First-principles data

GeNCl (space group #29), (010) surface
functional: r2SCAN+rVV10
ionization energy calculated with the slab's functional: 7.75 eV
electron affinity χ at the slab's level of theory: 3.95 eV